Formula  Space group  System  measured  Functional  Remark  Result
LiNa<sub>3</sub>Rb<sub>2</sub>H<sub>6</sub>  #5  -  -  WC  -  electron effective mass 0.67 m_e
ZrFe4Au  F-43m  -1.5% biaxial strain in the (001) plane, other dimensions held  -  MACE-MPA-0 (machine-learned potential)  without LO-TO splitting  highest zone-center phonon 235 cm-1
InTl<sub>4</sub>P<sub>3</sub>S<sub>3</sub>  #25  -  -  PET-OMat-S (machine-learned potential)  -  volume 29.4 Å³/atom
Zn<sub>4</sub>Mg<sub>3</sub>Te<sub>7</sub>  #160  -  -  r²SCAN+D3(BJ)  -  calculated band gap 1.91 eV
La<sub>2</sub>C<sub>2</sub>N<sub>4</sub>ClF  #6  -  -  GGA-PBEsol  -  bulk modulus 80 GPa
Tl<sub>2</sub>K<sub>2</sub>Se<sub>3</sub>S  #42  -  -  RPA@r²SCAN  -  formation energy -0.78 eV/atom
B5N3PAs  Imm2  +2.25% shear strain between [001] and [100]  -  GW (G₀W₀@HSE06)  -  calculated smallest direct gap 1.607 eV
MgB<sub>2</sub>C<sub>2</sub>  #58  at 5 GPa  -  DSH  -  calculated band gap 2.21 eV
vacancy-ordered double perovskite rubidium hexabromotitanate(IV)  -  -  -  r²SCAN  -  static dielectric constant 8.3
Zn<sub>2</sub>Nb<sub>3</sub>  #139  on the lattice of Nb3Au2  -  r²SCAN+SOC  -  density of states within about 0.2 eV of the Fermi level 0.731 states/eV per atom
InScRbCsO<sub>4</sub>  #10  on the lattice of CsRbTlInO4  -  GGA-PBEsol  without LO-TO splitting  highest zone-center phonon 454 cm-1
Zr<sub>2</sub>N  #141  +4.5% biaxial strain in the (001) plane, other dimensions held  -  WC  -  density of states within about 0.2 eV of the Fermi level 0.511 states/eV per atom
CuKF<sub>2</sub>  #166  -  -  mBJ  -  electron effective mass 1.66 m_e
NiV<sub>3</sub>  #223  -  a = 4.71 Å (A15)  r²SCAN  -  lattice constant a 4.635 Å; density 7.053 g/cm³; mean distance to the nearest neighbour 2.386 Å
MgCd3S3Se  P3m1  -1.2% biaxial strain in the (0001) plane  -  r²SCAN  -  volume 25.2 Å³/atom
SnCaTe<sub>2</sub>  #123  -  -  MS-PBEl  doubtful: the gap is so narrow that the bands may be inverted  electron effective mass 0.08 m_e
InCs<sub>2</sub>Sb  #38  -  -  PBE0-1/3  -  volume 49.4 Å³/atom
cobalt(II) selenide (CoSe)  #194  -  -  GGA-PBEsol  -  resistivity times mean free path, ρλ (along c) 5.769 10⁻¹⁶ Ω m²
La<sub>4</sub>Te<sub>3</sub>SeS<sub>2</sub>  #6  -  -  HSE06+D3(BJ)  -  shear modulus (Hill average) 16.11 GPa; Young's modulus (Hill average) 41.74 GPa; highest zone-centre vibration of the computed cell 223.0 cm⁻¹; energy of mixing from La2Te2S and La2Se2S in the R-3m structure 4.322 meV/atom; Poisson's ratio (Hill average) 0.296
B<sub>7</sub>P<sub>2</sub>As<sub>3</sub>Sb<sub>2</sub>  #160  +1.2% biaxial strain in the (11-20) plane  -  r²SCAN  -  lattice constant a 3.461 Å; lattice constant c 59.69 Å; density 4.911 g/cm³; mean distance to the nearest neighbour 2.062 Å; shortest distance from Sb to its first shell of neighbours 2.170 Å; longest distance from Sb to its first shell of neighbours 2.318 Å
InAlY<sub>2</sub>O<sub>6</sub>  #8  -2% biaxial strain in the (100) plane  -  r²SCAN+rVV10  -  energy relative to the unstrained cell 9.321 meV/atom; mean in-plane stress, positive in tension -5.993 GPa
Y2ZrP3  I4/mmm  -1% biaxial strain in the (001) plane  -  r²SCAN  -  lattice constant a 3.881 Å; lattice constant c 16.61 Å; density 4.806 g/cm³; mean distance to the nearest neighbour 2.714 Å; shortest distance from Zr to its first shell of neighbours 2.684 Å; longest distance from Zr to its first shell of neighbours 2.744 Å
Mg2ZnS3  P-3m1  on the lattice of Mg2ZnSe3  -  HSE12s  -  calculated band gap 2.46 eV
HgCd<sub>3</sub>Se<sub>4</sub>  #215  -  -  GGA-PBEsol  -  lowest optical phonon at the zone centre (negative if imaginary) 27.74 cm⁻¹; mean lattice thermal conductivity at 300 K 2.599 W/(m K); mean lattice thermal conductivity at 300 K with a single isotope of each element 2.624 W/(m K)
Ni<sub>4</sub>PdPt  #216  -  -  GGA-PBEsol  -  density of states within about 0.2 eV of the Fermi level 1.703 states/eV per atom; spin polarisation near the Fermi level -73.07 %; shear modulus (Hill average) 84.17 GPa; Young's modulus (Hill average) 225.0 GPa; elastic constant C11 322.5 GPa; elastic constant C12 182.3 GPa
Ag<sub>2</sub>PtPd<sub>5</sub>  #10  -  -  LDA  doubtful: it includes the strain energy of another functional's geometry  energy of mixing from Pt3Ag and Pd3Ag in the R-3m structure -13.62 meV/atom
Lu<sub>2</sub>PbO<sub>4</sub>  #63  -  -  GGA-PBEsol  -  hole mass (harmonic mean over directions) 0.933 m_e; highest zone-centre vibration of the computed cell 544.9 cm⁻¹
AlZn<sub>3</sub>Pd<sub>4</sub>  #139  -  -  r²SCAN  -  calculated band gap 0.00 eV
Cr<sub>2</sub>Ti  #227  +3% biaxial strain in the (001) plane, other dimensions held  -  revTPSS  -  density of states within about 0.2 eV of the Fermi level 0.565 states/eV per atom; energy relative to the unstrained cell 30.53 meV/atom; mean in-plane stress, positive in tension 12.74 GPa
Pb<sub>3</sub>SnSe<sub>3</sub>Te  #160  -  -  r²SCAN  -  lowest optical phonon at the zone centre (negative if imaginary) 36.47 cm⁻¹
wurtzite CdS  P63mc  -2% uniaxial strain along [11-20]  -  GGA-PBEsol  -  energy relative to the unstrained cell 1.699 meV/atom; uniaxial stress, positive in tension -1.004 GPa
AlGa<sub>3</sub>InAs<sub>2</sub>Sb<sub>3</sub>  #8  at 1.5 GPa  -  PET-MAD-S 1.6 (machine-learned potential)  without LO-TO splitting  highest zone-center phonon 338 cm-1